Simulation summary

Within MACE-MPA-0 (machine-learned potential), Nb2Si3C5 (P3m1) is found to have an energy of formation of -0.08 eV/atom. CuSn3 (Pm-3m) was studied in PBE (remark: doubtful: it includes the strain energy of another functional's geometry), where its energy of formation equals 0.25 eV/atom. Within PET-MAD-S 1.6 (machine-learned potential), Ge5Si3 (Pm) is found to have an energy of formation of 0.02 eV/atom. Within rev-vdW-DF2, CsGaO2 (P4/mmm) is found to have an energy of formation of -1.38 eV/atom.